formula; symmetry; system; theory; result
TlInTi2S6; Pmm2; on the lattice of TlGaTi2S6; DFT (PBEsol); "mean distance to the nearest neighbour 2.392 Å; mean distance from the In site to its 4 nearest neighbours 2.494 Å"
Ba2AlNbO6; Fm-3m; -; HSE06 hybrid DFT; calculated band gap 4.50 eV